Calculated properties

When Si-doped GaP (F-43m, 7.7×10²⁰ cm⁻³, 3.12% of P sites substituted) (periodic charge-neutral doping, pristine r2SCAN lattice constants, SOC not included) is calculated with LAK on r2SCAN geometries (remark: not checked against measurements), the valence band maximum relative to the Fermi level is 0.183 eV and the conduction band minimum relative to the Fermi level is 2.296 eV.